Computed values

We ran r2SCAN+rVV10 on a metal-ferroelectric-metal stack of (001)-oriented P4mm PbZr0.5Ti0.5O3 and Pd(001) electrodes at zero bias (16 cation planes thick, ending in (Zr,Ti)O2 below and PbO above, ordered alloy, fcc Pd strained to fit the film, single domain, polarized toward the top interface, planes counted from the interface that the polarization points away from) (remark: not checked against measurements) and found that its out-of-plane polar off-centering of cations relative to anions in cation plane 13 is 0.37 Å, its out-of-plane polar off-centering of cations relative to anions in cation plane 14 is 0.50 Å, its out-of-plane polar off-centering of cations relative to anions in cation plane 15 is 0.37 Å and its out-of-plane polar off-centering of cations relative to anions in cation plane 16 is 0.56 Å. When a metal-ferroelectric-metal stack of (001)-oriented P4mm BaTiO3 and Pt(001) electrodes at zero bias (BaO-terminated, 25 cation planes thick, fcc Pt electrodes lattice-matched to the film, sharp monodomain model, cation planes numbered from the interface P points away from) is calculated with r2SCAN+rVV10 (remark: not checked against measurements), the out-of-plane polar off-centering of cations relative to anions in cation plane 13 is 0.14 Å, the out-of-plane polar off-centering of cations relative to anions in cation plane 14 is 0.16 Å, the out-of-plane polar off-centering of cations relative to anions in cation plane 15 is 0.14 Å, the out-of-plane polar off-centering of cations relative to anions in cation plane 16 is 0.15 Å, the out-of-plane polar off-centering of cations relative to anions in cation plane 17 is 0.14 Å and the out-of-plane polar off-centering of cations relative to anions in cation plane 18 is 0.15 Å.